Computed values

CdZn4Se4Te in R3m (+1.6% biaxial strain in the (11-20) plane) was studied in SOGGA, where its E_strain equals 3.591 meV/atom and its average in-plane normal stress (+ tensile, − compressive) equals 1.610 GPa.

hexagonal Zr₂Mo₃N₅ in P-6m2 was studied in DFT-PBEsol, where its C33 equals 688.3 GPa, its C44 equals 123.8 GPa, its Poisson's ratio (Hill) equals 0.275, its longitudinal wave velocity of the polycrystalline aggregate equals 7.976 km s⁻¹, its v_t (polycrystal) equals 4.447 km s⁻¹ and its Debye temperature from elastic constants equals 669.1 K.

Within DFT (LDA), trigonal MgCu₂Se₂ in P-3m1 is found to have a heat of formation of -0.5 eV/atom.

Within PET-MAD-S 1.6 (machine-learned potential), KRb3Pt2H4 in P-4m2 (-0.8% uniaxial strain along [100]) is found to have an E_strain of 0.129 meV/atom and a uniaxial stress σ (positive in tension) of -0.225 GPa.

Within PET-OMat-S (machine-learned potential), Sc2Mn3Sn in C2/m is found to have a largest normal-mode wavenumber at the simulation cell's Brillouin-zone center of 231.8 cm⁻¹.

Within hybrid DFT (HSE06), triclinic Ba₂Te₂SeS in P1 (-2.4% (001) biaxial strain) is found to have a unit-cell edge length a of 5.065 Å, a cell length b of 5.522 Å, a c of 8.986 Å, a density of 4.929 g/cm^3, an average distance from each atom to its closest neighbor of 2.772 Å and a shortest Ba–neighbor distance in the first coordination shell of 3.241 Å.

Within hybrid DFT (HSE06), orthorhombic Li₂GeSSe₂ in Imm2 is found to have a calculated E_g^dir of 1.267 eV and a directionally averaged hole effective mass (harmonic mean) of 0.752 m_e.

Within HISS, orthorhombic Be₂Zn₂STe₃ in Pmm2 (remark: without LO-TO splitting) is found to have a highest Γ-point phonon frequency of 534 cm⁻¹.

rhombohedral B₂PSb in R3m was studied in PBEsol on HSE06 bands + spin-orbit coupling, where its orientation-averaged electron mobility at 300 K equals 601.5 cm² V⁻¹ s⁻¹, its μ_n (⊥ c, T = 300 K) equals 580.5 cm² V⁻¹ s⁻¹, its c-axis component of the electron mobility tensor at 300 K equals 643.5 cm² V⁻¹ s⁻¹, its average in-plane electron mobility at 300 K (strain plane) equals 612.0 cm² V⁻¹ s⁻¹ and its electron drift mobility at 300 K, perpendicular to the strain plane equals 580.5 cm² V⁻¹ s⁻¹.

Within hybrid DFT (HSE06), CaCo2SiSb in Fmm2 is found to have an electronic DOS in a window of about ±0.4 eV centered on the Fermi energy of 0.243 states/eV per atom.

Within hybrid DFT (HSE06), hexagonal TaRuCo in P6₃/mmc (pressure: 6 GPa) is found to have a min. optical phonon freq. at Γ (imag. as negative) of 100.8 cm⁻¹.

Within hybrid DFT (HSE06), tetragonal ZrTiZn in P4/nmm (using the ZrTiCu cell parameters) is found to have a calculated band gap of 0.0 eV.

Within EAM (force field), D019 WCo3 in P63/mmc (-3% biaxial strain in the (0001) plane, other dimensions held) is found to have an E_strain of 36.52 meV/atom and an average in-plane normal stress (+ tensile, − compressive) of -17.54 GPa.

Within DFT-PBEsol, CuInSiS4 in I-4 (+1% biaxial strain in the (001) plane, other dimensions held) (remark: without LO-TO splitting) is found to have a highest Γ-point phonon frequency of 511 cm⁻¹.

trigonal NiAl₅ in P-3m1 was studied in PET-OMat-S (machine-learned potential), where its atomic volume equals 15 Å³/atom.

monoclinic HfZrSe₂Te₂ in Cm (-1.5% (100) biaxial strain) was studied in r2SCAN+D3(BJ)-ATM, where its electronic DOS in a window of about ±0.2 eV centered on the Fermi energy equals 0.154 states/eV per atom, its E_strain equals 4.286 meV/atom and its average in-plane normal stress (+ tensile, − compressive) equals -1.608 GPa.